Computed values

[r²SCAN+rVV10] alpha-cristobalite SiO₂ (101) surface carrying 4.9 × 10¹⁴ single silanols/cm², band of the symmetric C-H stretch of CH2 bonded to C and Mo (one mode per cell) at the reacting site after the step O-MoCl4* + AlEt3 → O-MoEtCl3* + AlEt2Cl (earlier: MoCl5 binds at O-H and loses Cl as HCl), in-plane cell area of 1.6 nm² (remark: such values missed their lab check in r2SCAN+rVV10; the product may have lower forms): ω_harm = 3052 cm-1, anharmonic frequency (Morse estimate) = 2923 cm-1, harmonic frequency of the deuterated isotopologue (D replacing H) = 2213 cm-1